Compound  Theory  Remark  E$_{segr}$ vs the same defect in bulk NiSi$_2$ (<0 = bound) [eV]
diffusion of the interstitial C along the Σ11 (113)[1-10] symmetric tilt grain boundary in fluorite NiSi2  DFT (PBEsol)  not checked against measurements; some host atoms leave their sites in the lowest form  -2.03